Relaxed structures from a DFT study of these cases:
- an Al dangling bond (backed by three N) with added Cl near the interface of Si3N4 on the polar faces of Al0.25Ga0.75N
- an Al dangling bond (backed by three N) near the interface of Si3N4 on the polar faces of Al0.25Ga0.75N

They can include metastable forms and reference structures, such as a clean host or a free molecule. Learned potentials proposed many of the starting structures, and made any amorphous part.

A periodic cell (Al20ClGa55H20N146Si50, charge +1, net moment 1 μB), relaxed in r2SCAN:
292
Lattice="11.4786 0 0 -0.4415 11.4701 0 -0.3003 -0.2072 23.7841" pbc="T T T"
H 7.257 10.31 0.015
N 10.194 1.201 0.474
N 0.04 6.631 0.541
N 9.173 4.407 0.684
N 6.988 1.982 0.771
N 3.83 2.716 0.839
N 0.747 3.521 0.841
N 6.09 5.03 0.773
N 2.124 8.897 0.826
N 10.559 9.68 0.807
N 4.301 11.082 0.778
N 1.633 0.417 0.934
N 3.101 5.805 0.934
N 8.3 7.37 0.913
N 5.241 8.041 0.899
N 7.463 10.421 0.997
Ga 8.736 2.499 1.241
Ga 10.135 7.857 1.321
Al 9.245 10.965 1.301
Ga 6.535 0.279 1.415
Ga 3.355 0.893 1.433
Al 0.402 1.678 1.351
Ga 5.688 3.189 1.393
Ga 10.95 4.872 1.4
Ga 7.835 5.574 1.446
Al 4.76 6.271 1.446
Ga 1.792 7.049 1.365
Al 0.838 10.186 1.397
Ga 2.577 4.1 1.453
Ga 6.982 8.63 1.533
Ga 3.899 9.327 1.483
N 8.785 2.514 3.245
N 9.223 10.935 3.217
N 0.354 1.753 3.264
N 5.66 3.321 3.347
N 10.962 4.844 3.308
N 10.098 7.838 3.279
N 0.859 10.072 3.308
N 6.524 0.205 3.358
N 3.488 0.952 3.377
N 2.572 4.056 3.398
N 7.821 5.547 3.364
N 4.82 6.327 3.365
N 1.733 7.109 3.359
N 6.944 8.609 3.441
N 3.895 9.315 3.407
Ga 1.68 0.441 3.903
Ga 10.092 1.238 3.925
Ga 6.99 2.011 3.916
Ga 9.197 4.287 3.938
Al 3.039 5.829 3.915
Ga 10.543 9.644 3.906
Ga 3.901 2.754 3.97
Ga 0.801 3.517 3.954
Al 6.083 5.056 3.966
Ga -0.035 6.61 3.979
Ga 8.329 7.342 3.967
Al 5.213 8.075 4.004
Al 2.136 8.851 3.978
Ga 7.45 10.43 3.951
Ga 4.343 11.137 4.015
N 2.996 5.841 5.841
N 1.69 0.454 5.879
N 10.089 1.223 5.881
N 6.976 1.953 5.885
N 3.894 2.751 5.911
N 0.771 3.543 5.912
N 9.246 4.303 5.886
N 6.102 5.04 5.853
N -0.032 6.557 5.931
N 8.33 7.357 5.904
N 5.188 8.123 5.885
N 2.165 8.841 5.879
N 10.53 9.641 5.854
N 7.414 10.448 5.902
N 4.37 11.118 5.966
Al 6.545 0.207 6.512
Ga 3.463 0.959 6.522
Ga 0.379 1.734 6.527
Ga 8.747 2.504 6.476
Ga 5.666 3.257 6.519
Ga 2.571 4.05 6.498
Al 10.974 4.804 6.501
Ga 7.867 5.557 6.486
Ga 4.77 6.316 6.509
Al 1.719 7.09 6.481
Ga 10.108 7.868 6.516
Ga 6.972 8.639 6.492
Al 3.89 9.359 6.509
Ga 0.826 10.127 6.507
Ga 9.203 10.901 6.507
N 6.539 0.21 8.419
N 8.732 2.514 8.412
N 10.979 4.795 8.399
N 7.819 5.552 8.426
N 1.725 7.084 8.377
N 6.938 8.618 8.441
N 3.918 9.321 8.403
N 3.443 0.997 8.479
N 0.41 1.696 8.519
N 5.626 3.282 8.483
N 2.615 4.004 8.465
N 4.821 6.309 8.475
N 10.1 7.903 8.46
N 0.841 10.162 8.471
N 9.202 10.892 8.456
Ga 10.038 1.225 9.013
Ga 9.189 4.308 9.012
Al 6.103 5.029 9.041
Ga -0.045 6.603 9.015
Ga 8.31 7.356 9.004
Al 5.217 8.084 9.021
Ga 4.315 11.125 9.044
Al 1.744 0.42 9.058
Ga 6.972 1.993 9.072
Al 3.897 2.747 9.075
Ga 0.84 3.538 9.066
Ga 3.019 5.808 9.082
Ga 2.15 8.849 9.097
Ga 7.422 10.399 9.069
Ga 10.557 9.686 9.158
N 1.721 0.416 10.939
N 10.021 1.297 10.94
N 9.186 4.306 10.942
N 6.123 4.996 10.945
N -0.022 6.635 10.944
N 8.339 7.376 10.917
N 5.205 8.076 10.914
N 3.898 2.753 10.989
N 7.428 10.407 11.038
N 4.271 11.038 10.989
N 7.031 1.976 11.055
N 0.816 3.494 11.089
N 2.958 5.822 11.051
N 2.171 8.799 11.076
N 10.555 9.749 11.179
Al 0.356 1.677 11.287
Ga 10.956 4.861 11.51
Ga 4.781 6.266 11.549
Ga 6.462 0.162 11.583
Al 8.781 2.571 11.561
Ga 5.666 3.22 11.601
Ga 7.86 5.617 11.573
Ga 10.093 7.9 11.591
Ga 6.981 8.592 11.554
Al 3.921 9.261 11.593
Ga 3.457 0.94 11.664
Ga 2.604 4.029 11.747
Al 1.661 7.067 11.672
Ga 9.141 11.031 11.72
Ga 0.93 10.13 11.838
H 3.56 1.071 13.241
Cl 0.173 0.988 13.293
N 6.086 0.03 13.426
N 8.951 2.918 13.385
N 10.784 5.19 13.445
N 6.97 8.27 13.446
N 8.064 5.756 13.496
N 4.983 6.102 13.463
N 9.986 7.807 13.489
N 1.399 7.125 13.557
N 4.05 8.687 13.555
N 2.97 4.231 13.699
N 8.995 -0.03 13.809
N 5.575 3.131 13.757
N 1.552 9.813 13.842
H 6.557 3.383 13.932
H -0.029 4.525 13.864
Si 9.14 4.547 13.929
H 4.25 9.624 13.945
Si 8.389 7.405 14.006
Si 5.479 7.623 14.046
Si -0.224 6.833 14.118
Si 4.595 4.649 14.241
Si 2.378 8.337 14.328
H 9.294 10.931 14.34
H 0.444 2.672 14.357
Si 5.667 1.354 14.474
Si 6.949 11.164 14.486
Si 8.861 1.696 14.578
N 0.534 3.42 15.044
N 7.283 1.375 15.171
Si 2.134 3.941 15.182
Si 0.883 10.579 15.153
N 1.557 0.765 15.539
N 9.184 4.318 15.602
N 10.659 10.65 15.595
N 8.46 7.854 15.715
N 4.681 0.505 15.783
N 10.088 1.835 15.827
N 3.324 2.783 15.765
N 5.689 7.648 15.757
N 6.572 10.169 15.793
N -0.393 6.793 15.875
N 4.718 4.844 15.966
N 2.816 8.029 16.014
Si 10.588 3.464 16.062
Si -0.113 0.797 16.218
Si 3.07 1.172 16.177
H 9.005 5.116 16.198
N 1.946 5.282 16.279
Si 7.034 8.583 16.304
Si 9.795 7.586 16.762
Si 4.377 7.938 16.753
N 1.266 9.963 16.778
Si 5.278 10.869 16.795
H 6.439 2.082 16.947
Si 4.567 3.377 16.884
Si 0.478 5.768 17.029
Si 3.443 5.424 17.078
Si -0.367 10.182 17.202
N 4.238 9.587 17.383
N 11.062 4.22 17.489
Si 2.508 9.145 17.48
N 5.707 2.377 17.6
H 6.811 6.04 17.698
N 2.644 1.364 17.832
N 10.276 8.909 17.823
N -0.115 0.309 17.929
N 6.859 0.126 18.041
N 9.395 6.434 17.954
N 4.068 6.719 17.97
N 7.076 8.768 18.016
H 1.925 0.707 18.119
N 3.497 4.021 18.068
H 8.759 2.133 18.511
N 0.599 6.756 18.46
Si 7.925 5.99 18.659
Si 7.372 10.358 18.749
Si 2.677 2.754 18.834
Si 10.058 3.887 18.934
Si 5.929 1.275 19.035
N 9.648 2.203 19.002
N 8.354 4.426 19.206
Si 10.56 6.516 19.244
N 2.115 8.843 19.212
Si 10.358 0.682 19.323
N 8.972 10.671 19.383
Si 10.1 9.293 19.526
Si 6.5 8.126 19.587
Si 4.277 6.286 19.7
N 4.982 -0.052 19.817
N 1.289 3.032 19.829
Si 1.601 7.269 19.817
N 10.926 4.983 19.95
N 3.812 2.319 20.008
N 5.424 4.905 20.024
N 2.564 5.858 20.134
N 7.494 6.86 20.11
N 4.892 7.928 20.144
N 6.404 2.481 20.246
N 9.896 7.768 20.195
N 6.635 9.757 20.182
Si 7.116 4.049 20.31
N 2.141 0.326 20.364
Si 1.718 10.069 20.445
Si 1.119 4.658 20.486
N -0.027 9.886 20.468
Si 4.903 3.377 20.638
Si 3.773 0.747 20.66
Si 4.781 9.742 20.672
Si 1.125 1.595 20.923
N 10.988 0.932 21.022
H -0.385 10.697 20.99
Si 8.688 7.37 21.341
N 0.707 7.369 21.429
H 0.171 8.236 21.391
N 3.138 9.89 21.535
Si 7.259 10.1 21.782
N 8.363 0.289 22.019
N 7.347 4.327 22.044
N 0.774 4.831 22.195
N 9.543 6.029 22.226
N 8.2 8.749 22.182
N 4.072 0.95 22.336
N 4.51 3.657 22.285
N 5.529 10.156 22.268
H 7.56 0.83 22.363
Si 9.801 1.259 22.393
N 1.669 2.303 22.399
N 10.106 3.039 22.381
H 5.475 6.148 22.397
Si -0.166 6.243 22.513
Si 8.957 4.406 22.698
Si 5.766 4.76 22.81
Si 4.048 10.836 22.819
Si 3.422 2.42 22.906
Si 0.367 3.351 22.905
H 1.9 8.667 23.589
H 10.204 9.448 23.567
H 7.938 7.318 23.686
H 4.97 7.889 23.662

A periodic cell (Al20ClGa55H20N146Si50, charge +2), relaxed in r2SCAN:
292
Lattice="11.4786 0 0 -0.4415 11.4701 0 -0.3003 -0.2072 23.7841" pbc="T T T"
H 7.253 10.312 0.011
N 10.194 1.2 0.471
N 0.037 6.631 0.539
N 9.172 4.406 0.681
N 6.986 1.982 0.776
N 3.829 2.716 0.836
N 0.744 3.522 0.84
N 6.088 5.03 0.766
N 2.123 8.899 0.819
N 10.559 9.681 0.801
N 4.299 11.081 0.776
N 8.297 7.369 0.908
N 5.239 8.042 0.891
N 1.634 0.423 0.954
N 3.092 5.803 0.96
N 7.461 10.421 0.993
Ga 8.737 2.501 1.244
Ga 10.129 7.86 1.322
Al 9.242 10.964 1.301
Ga 6.536 0.276 1.418
Ga 3.369 0.896 1.44
Al 0.389 1.687 1.356
Ga 5.687 3.193 1.395
Ga 10.944 4.875 1.402
Ga 7.834 5.575 1.445
Al 4.774 6.275 1.445
Ga 1.775 7.061 1.372
Al 0.832 10.177 1.397
Ga 2.567 4.082 1.458
Ga 6.982 8.631 1.533
Ga 3.9 9.327 1.484
N 8.785 2.514 3.242
N 9.222 10.936 3.214
N 0.355 1.752 3.263
N 5.66 3.321 3.344
N 10.961 4.845 3.307
N 10.098 7.84 3.276
N 0.859 10.076 3.302
N 6.524 0.207 3.356
N 3.485 0.953 3.376
N 2.572 4.061 3.395
N 7.819 5.548 3.361
N 4.816 6.327 3.358
N 1.734 7.11 3.354
N 6.942 8.61 3.437
N 3.895 9.317 3.404
Ga 1.679 0.442 3.914
Ga 10.09 1.236 3.929
Ga 6.991 2.011 3.921
Ga 9.195 4.289 3.941
Al 3.039 5.831 3.924
Ga 10.54 9.646 3.908
Ga 3.903 2.756 3.974
Ga 0.798 3.519 3.958
Al 6.084 5.056 3.966
Ga -0.039 6.611 3.981
Ga 8.327 7.343 3.968
Al 5.213 8.078 4.005
Al 2.138 8.855 3.98
Ga 7.449 10.43 3.953
Ga 4.344 11.137 4.019
N 6.101 5.043 5.85
N 2.996 5.844 5.841
N 1.691 0.457 5.881
N 10.09 1.226 5.88
N 6.978 1.956 5.884
N 3.894 2.754 5.91
N 0.772 3.545 5.91
N 9.246 4.304 5.884
N -0.031 6.56 5.928
N 8.331 7.359 5.902
N 5.188 8.124 5.882
N 2.165 8.844 5.876
N 10.53 9.644 5.853
N 7.415 10.45 5.901
N 4.37 11.121 5.964
Al 6.546 0.209 6.514
Ga 3.464 0.962 6.526
Ga 0.379 1.737 6.532
Ga 8.748 2.506 6.48
Ga 5.667 3.26 6.522
Ga 2.571 4.052 6.503
Al 10.974 4.806 6.502
Ga 7.868 5.559 6.488
Ga 4.771 6.319 6.512
Al 1.718 7.093 6.483
Ga 10.108 7.87 6.516
Ga 6.972 8.641 6.493
Al 3.891 9.361 6.51
Ga 0.826 10.129 6.511
Ga 9.204 10.904 6.51
N 6.54 0.213 8.419
N 8.735 2.516 8.416
N 10.981 4.798 8.399
N 7.821 5.554 8.426
N 1.725 7.088 8.376
N 6.94 8.621 8.44
N 3.92 9.324 8.402
N 3.444 1.001 8.479
N 0.412 1.7 8.52
N 5.627 3.285 8.482
N 2.616 4.008 8.465
N 4.823 6.313 8.474
N 10.101 7.906 8.459
N 0.842 10.166 8.472
N 9.203 10.897 8.457
Ga 10.042 1.229 9.019
Ga 9.191 4.311 9.013
Al 6.104 5.032 9.04
Ga -0.044 6.606 9.016
Ga 8.311 7.359 9.004
Al 5.219 8.087 9.021
Ga 4.316 11.129 9.044
Al 1.746 0.425 9.06
Ga 6.973 1.995 9.074
Al 3.898 2.752 9.078
Ga 0.842 3.542 9.07
Ga 3.021 5.813 9.082
Ga 2.152 8.852 9.095
Ga 7.423 10.402 9.069
Ga 10.558 9.688 9.156
N 1.723 0.423 10.942
N 10.028 1.3 10.949
N 9.189 4.309 10.944
N 6.125 4.998 10.943
N -0.02 6.638 10.944
N 8.341 7.379 10.918
N 5.208 8.08 10.914
N 3.898 2.76 10.989
N 2.961 5.831 11.045
N 7.428 10.41 11.038
N 4.271 11.043 10.989
N 7.033 1.979 11.056
N 0.819 3.499 11.092
N 2.173 8.804 11.075
N 10.555 9.751 11.179
Al 0.362 1.684 11.294
Ga 10.959 4.864 11.509
Ga 4.783 6.269 11.546
Ga 6.462 0.165 11.581
Al 8.782 2.574 11.562
Ga 5.666 3.223 11.602
Ga 7.861 5.619 11.568
Ga 10.096 7.902 11.588
Ga 6.983 8.596 11.553
Al 3.924 9.266 11.589
Ga 3.461 0.949 11.664
Al 1.665 7.07 11.667
Ga 9.14 11.033 11.715
Ga 2.606 4.042 11.757
Ga 0.93 10.134 11.822
H 3.572 1.076 13.245
Cl 0.185 0.983 13.307
N 6.08 0.031 13.425
N 8.954 2.921 13.387
N 10.791 5.192 13.447
N 6.973 8.277 13.449
N 8.071 5.761 13.494
N 4.999 6.1 13.459
N 9.988 7.807 13.491
N 1.399 7.136 13.555
N 4.052 8.688 13.557
N 2.957 4.26 13.686
N 8.99 -0.025 13.809
N 5.57 3.132 13.75
N 1.552 9.814 13.844
H 6.55 3.387 13.934
H -0.021 4.526 13.863
Si 9.146 4.549 13.929
H 4.255 9.626 13.945
Si 8.39 7.41 14.005
Si 5.483 7.622 14.043
Si -0.22 6.832 14.119
Si 4.577 4.647 14.229
Si 2.383 8.34 14.322
H 9.286 10.932 14.337
H 0.437 2.672 14.357
Si 5.652 1.359 14.467
Si 6.943 11.167 14.483
Si 8.853 1.699 14.577
N 0.538 3.411 15.051
N 7.272 1.376 15.167
Si 2.148 3.927 15.164
Si 0.873 10.573 15.152
N 1.552 0.759 15.554
N 9.188 4.322 15.603
N 10.653 10.646 15.601
N 8.463 7.854 15.717
N 4.681 0.492 15.786
N 10.077 1.837 15.832
N 3.338 2.765 15.75
N 5.69 7.644 15.757
N 6.572 10.167 15.791
N -0.386 6.794 15.877
N 4.709 4.839 15.961
N 2.816 8.032 16.016
Si 10.589 3.463 16.061
Si -0.132 0.797 16.223
Si 3.078 1.172 16.181
H 9.009 5.12 16.197
N 1.947 5.273 16.275
Si 7.034 8.582 16.3
Si 9.799 7.583 16.76
Si 4.38 7.927 16.755
N 1.269 9.976 16.782
Si 5.281 10.867 16.791
H 6.432 2.079 16.946
Si 4.553 3.366 16.874
Si 0.482 5.759 17.025
Si 3.442 5.413 17.077
Si -0.368 10.185 17.207
N 4.237 9.582 17.381
N 11.06 4.216 17.494
Si 2.511 9.146 17.482
N 5.696 2.367 17.599
H 6.811 6.038 17.699
N 2.634 1.351 17.834
N 10.286 8.903 17.828
N -0.122 0.308 17.933
N 6.858 0.121 18.04
N 9.398 6.435 17.957
N 4.064 6.712 17.97
N 7.075 8.765 18.015
H 1.923 0.689 18.13
N 3.496 4.018 18.074
H 8.76 2.129 18.507
N 0.603 6.747 18.464
Si 7.927 5.987 18.657
Si 7.37 10.355 18.748
Si 2.676 2.751 18.83
Si 10.057 3.881 18.934
Si 5.926 1.271 19.029
N 9.643 2.199 19.009
N 8.357 4.426 19.209
Si 10.563 6.512 19.244
N 2.115 8.839 19.21
Si 10.353 0.68 19.327
N 8.972 10.665 19.384
Si 10.1 9.292 19.527
Si 6.5 8.124 19.584
Si 4.281 6.279 19.696
N 4.981 -0.061 19.817
N 1.294 3.028 19.838
Si 1.606 7.263 19.817
N 3.812 2.31 20.003
N 5.429 4.902 20.026
N 10.934 4.979 19.951
N 2.568 5.855 20.142
N 7.501 6.863 20.11
N 4.894 7.921 20.143
N 6.403 2.477 20.241
N 9.897 7.765 20.198
N 6.635 9.752 20.183
Si 7.116 4.045 20.308
N 2.141 0.319 20.37
Si 1.718 10.063 20.448
Si 1.13 4.655 20.49
N -0.028 9.881 20.47
Si 4.901 3.374 20.63
Si 3.773 0.741 20.659
Si 4.782 9.734 20.672
Si 1.123 1.588 20.925
N 10.987 0.925 21.025
H -0.387 10.692 20.993
Si 8.687 7.367 21.345
N 0.701 7.364 21.425
H 0.17 8.234 21.391
N 3.138 9.881 21.537
Si 7.259 10.098 21.781
N 8.361 0.288 22.015
N 7.346 4.323 22.041
N 0.779 4.828 22.199
N 9.545 6.023 22.222
N 8.204 8.749 22.183
H 7.555 0.832 22.347
N 4.072 0.945 22.335
N 4.505 3.655 22.279
N 5.529 10.152 22.268
Si 9.799 1.257 22.392
N 1.663 2.29 22.407
N 10.106 3.037 22.377
H 5.471 6.146 22.392
Si -0.167 6.239 22.514
Si 8.955 4.401 22.697
Si 5.765 4.758 22.803
Si 4.049 10.832 22.818
Si 3.423 2.415 22.904
Si 0.362 3.347 22.904
H 1.902 8.665 23.582
H 10.199 9.446 23.561
H 7.933 7.319 23.683
H 4.971 7.894 23.655

A periodic cell (Al20ClGa55H20N146Si50), relaxed in r2SCAN:
292
Lattice="11.4786 0 0 -0.4415 11.4701 0 -0.3003 -0.2072 23.7841" pbc="T T T"
H 7.259 10.318 0.01
N 10.195 1.203 0.472
N 0.04 6.634 0.539
N 9.174 4.41 0.682
N 6.989 1.984 0.769
N 3.83 2.717 0.838
N 0.747 3.524 0.84
N 6.093 5.034 0.773
N 2.124 8.899 0.825
N 10.56 9.682 0.805
N 4.303 11.079 0.776
N 1.633 0.419 0.931
N 3.102 5.808 0.931
N 8.301 7.373 0.91
N 5.241 8.043 0.897
N 7.464 10.424 0.993
Ga 8.736 2.502 1.24
Al 0.404 1.68 1.349
Ga 10.136 7.86 1.322
Al 9.245 10.968 1.3
Ga 6.535 0.282 1.413
Ga 3.356 0.895 1.43
Ga 5.688 3.192 1.39
Ga 10.95 4.875 1.399
Ga 7.836 5.577 1.446
Al 4.761 6.272 1.444
Ga 1.792 7.05 1.365
Al 0.838 10.189 1.397
Ga 2.578 4.103 1.451
Ga 6.983 8.633 1.531
Ga 3.899 9.328 1.484
N 8.785 2.518 3.242
N 9.223 10.938 3.215
N 0.354 1.756 3.261
N 5.66 3.325 3.344
N 10.961 4.848 3.306
N 10.098 7.842 3.277
N 0.859 10.075 3.306
N 6.524 0.208 3.355
N 3.487 0.955 3.373
N 2.572 4.06 3.395
N 7.822 5.551 3.363
N 4.82 6.33 3.363
N 1.732 7.112 3.357
N 6.943 8.613 3.437
N 3.895 9.318 3.406
Ga 1.68 0.444 3.906
Ga 10.092 1.242 3.927
Ga 6.99 2.014 3.919
Ga 9.197 4.29 3.941
Al 3.039 5.832 3.916
Ga 10.542 9.648 3.909
Ga 3.901 2.757 3.97
Ga 0.801 3.521 3.955
Al 6.084 5.059 3.966
Ga -0.036 6.614 3.981
Ga 8.328 7.346 3.97
Al 5.214 8.078 4.005
Al 2.136 8.854 3.98
Ga 7.449 10.434 3.953
Ga 4.343 11.141 4.016
N 6.102 5.045 5.849
N 2.996 5.847 5.838
N 1.689 0.459 5.877
N 10.086 1.228 5.877
N 6.976 1.957 5.883
N 3.894 2.756 5.907
N 0.769 3.548 5.908
N 9.246 4.306 5.885
N -0.034 6.563 5.929
N 8.33 7.363 5.904
N 5.189 8.128 5.883
N 2.164 8.847 5.877
N 10.527 9.647 5.853
N 7.413 10.453 5.9
N 4.371 11.124 5.963
Al 6.545 0.212 6.519
Ga 3.463 0.965 6.525
Ga 0.375 1.74 6.532
Ga 8.746 2.506 6.486
Ga 5.666 3.261 6.524
Ga 2.57 4.054 6.503
Al 10.973 4.809 6.505
Ga 7.867 5.561 6.492
Ga 4.77 6.321 6.513
Al 1.718 7.095 6.483
Ga 10.107 7.875 6.525
Ga 6.972 8.646 6.501
Al 3.89 9.364 6.511
Ga 0.823 10.132 6.514
Ga 9.201 10.907 6.516
N 6.538 0.216 8.42
N 8.73 2.517 8.416
N 10.978 4.801 8.399
N 7.82 5.557 8.427
N 1.722 7.091 8.373
N 6.939 8.627 8.443
N 3.918 9.327 8.4
N 3.442 1.005 8.474
N 0.404 1.703 8.511
N 5.626 3.288 8.48
N 2.613 4.01 8.461
N 4.822 6.315 8.471
N 10.099 7.913 8.464
N 0.835 10.168 8.472
N 9.197 10.899 8.456
Ga 10.034 1.225 9.039
Ga 9.188 4.311 9.02
Al 6.102 5.033 9.048
Ga -0.047 6.61 9.022
Ga 8.31 7.363 9.013
Al 5.218 8.091 9.026
Al 1.74 0.43 9.055
Ga 6.969 1.998 9.089
Al 3.896 2.755 9.085
Ga 0.839 3.542 9.078
Ga 3.018 5.814 9.087
Ga 2.149 8.856 9.098
Ga 7.422 10.409 9.096
Ga 4.315 11.134 9.053
Ga 10.547 9.701 9.184
N 1.714 0.426 10.925
N 9.186 4.311 10.944
N 6.122 5 10.944
N -0.023 6.64 10.947
N 8.341 7.381 10.923
N 5.204 8.083 10.912
N 10.02 1.297 10.953
N 3.896 2.763 10.985
N 2.957 5.834 11.037
N 7.421 10.415 11.05
N 4.264 11.048 10.988
N 7.028 1.984 11.062
N 0.814 3.496 11.089
N 2.172 8.807 11.071
N 10.543 9.765 11.194
Al 0.348 1.679 11.298
Ga 10.957 4.862 11.516
Ga 6.456 0.171 11.614
Al 8.783 2.57 11.574
Ga 5.659 3.224 11.627
Ga 7.857 5.62 11.58
Ga 4.777 6.271 11.555
Ga 10.097 7.914 11.597
Ga 6.981 8.604 11.558
Al 3.924 9.272 11.595
Ga 3.447 0.954 11.667
Al 1.664 7.072 11.672
Ga 2.601 4.044 11.779
Ga 0.923 10.141 11.813
Ga 9.112 11.056 11.855
H 3.484 1.068 13.235
Cl 0.194 0.956 13.296
N 6.018 0.025 13.443
N 8.981 2.925 13.387
N 6.979 8.269 13.446
N 10.802 5.193 13.453
N 8.087 5.762 13.497
N 4.997 6.103 13.456
N 10 7.82 13.499
N 1.399 7.148 13.55
N 4.063 8.687 13.553
N 8.941 0.012 13.735
N 5.563 3.139 13.742
N 2.937 4.263 13.668
N 1.588 9.823 13.829
H 6.538 3.399 13.944
H -0.004 4.532 13.867
Si 9.152 4.545 13.935
H 4.269 9.628 13.935
Si 8.398 7.41 14
Si 5.491 7.611 14.04
Si -0.209 6.835 14.115
Si 4.544 4.652 14.216
H 0.436 2.663 14.347
Si 2.397 8.333 14.316
Si 6.959 11.18 14.438
Si 5.657 1.358 14.499
Si 8.868 1.63 14.515
H 9.87 10.482 15.012
N 0.548 3.388 15.054
Si 2.172 3.897 15.143
Si 0.966 10.596 15.136
N 7.279 1.385 15.169
N 1.563 0.757 15.569
N 9.192 4.323 15.607
N 10.7 10.651 15.588
N 3.369 2.742 15.74
N 8.475 7.876 15.71
N 4.678 0.482 15.813
N 10.088 1.815 15.819
N 5.7 7.646 15.755
N 6.581 10.18 15.774
N -0.386 6.789 15.875
Si 10.586 3.449 16.049
N 4.699 4.848 15.951
N 2.822 8.032 16.009
Si -0.069 0.861 16.237
Si 3.077 1.187 16.226
H 9.039 5.125 16.201
N 1.944 5.252 16.268
Si 7.036 8.602 16.287
Si 4.386 7.925 16.749
Si 9.798 7.572 16.755
N 1.265 9.955 16.764
Si 5.285 10.862 16.779
H 6.436 2.084 16.935
Si 4.549 3.365 16.859
Si 0.49 5.746 17.016
Si 3.439 5.406 17.065
Si -0.339 10.178 17.243
N 4.249 9.574 17.391
N 11.056 4.207 17.485
Si 2.522 9.137 17.467
N 5.714 2.389 17.599
H 6.806 6.038 17.696
N 10.269 8.914 17.814
N -0.122 0.3 17.918
N 2.651 1.362 17.866
N 6.864 0.124 18.039
N 9.391 6.431 17.951
N 4.057 6.71 17.964
N 7.082 8.771 18.008
N 3.503 4.022 18.077
H 2.097 0.623 18.271
H 8.791 2.118 18.438
N 0.598 6.748 18.452
Si 7.92 5.986 18.654
Si 7.37 10.359 18.742
Si 2.68 2.761 18.832
Si 10.057 3.882 18.926
Si 5.936 1.282 19.015
N 9.642 2.195 18.993
N 8.352 4.425 19.206
Si 10.561 6.507 19.234
N 2.107 8.845 19.203
Si 10.353 0.68 19.323
N 8.972 10.668 19.384
Si 10.092 9.289 19.527
Si 6.496 8.127 19.573
Si 4.273 6.28 19.686
N 4.979 -0.042 19.816
N 1.278 3.032 19.83
Si 1.599 7.266 19.807
N 10.921 4.979 19.947
N 3.78 2.337 20.049
N 5.426 4.909 20.035
N 2.56 5.861 20.139
N 7.494 6.863 20.104
N 4.891 7.928 20.135
N 6.394 2.48 20.246
N 9.898 7.762 20.188
N 6.634 9.755 20.177
Si 7.109 4.046 20.305
N 2.141 0.318 20.386
Si 1.721 10.063 20.449
Si 1.116 4.656 20.482
N -0.03 9.887 20.458
Si 4.898 3.382 20.64
Si 3.775 0.757 20.664
Si 4.782 9.743 20.662
Si 1.128 1.601 20.921
N 10.987 0.934 21.018
H -0.385 10.702 20.976
Si 8.686 7.369 21.332
N 0.704 7.372 21.427
H 0.162 8.235 21.386
N 3.141 9.879 21.537
Si 7.259 10.098 21.775
N 8.364 0.288 22.016
N 7.349 4.326 22.042
N 0.77 4.834 22.193
N 9.542 6.031 22.224
N 8.207 8.752 22.174
H 7.559 0.832 22.349
N 4.073 0.946 22.343
N 4.517 3.659 22.294
N 5.531 10.154 22.265
Si 9.801 1.261 22.389
N 1.668 2.304 22.403
N 10.106 3.039 22.38
H 5.483 6.153 22.402
Si -0.167 6.245 22.509
Si 8.957 4.407 22.695
Si 5.771 4.763 22.808
Si 4.05 10.832 22.816
Si 3.425 2.42 22.902
Si 0.368 3.354 22.903
H 1.901 8.669 23.588
H 10.204 9.45 23.565
H 7.941 7.32 23.683
H 4.969 7.89 23.66
